Computed values

Ag2TiV2Te6 (C2/m) was studied in r2SCAN+rVV10, where its electron occupation of the 5s subshell per tellurium atom equals 1.8, its occupied Te 5s band center relative to the Fermi level equals -11.41 eV, its electron occupation of the 5p subshell per tellurium atom equals 4.5 and its occupied Te 5p band center relative to the Fermi level equals -3.02 eV. ZrRu2Zn (P4/mmm) was studied in DFT (r2SCAN), where its unscreened free-electron (Drude) plasma energy equals 5.31 eV, its lowest unscreened intraband plasma energy over electric-field directions equals 5.13 eV, its lowest plasmon excitation energy equals 14.26 eV, its fraction of incident sunlight absorbed by an opaque specimen equals 42 %, its luminous transmittance of a 10 nm thick film equals 35 % and its spectral width of the indefinite-permittivity range equals 0.00 eV.